* InGaZnO4 with an amorphous structure, O atom (bonded to 1 In and 2 Ga at 1.89 to 2.28 Å), quenched sample no. 5, free of defects: HSE06 on r2SCAN geometries (remark: such values missed their lab check; a learned potential made the glass) ¹⁷O NMR quadrupolar coupling parameter C_Q 3.82 MHz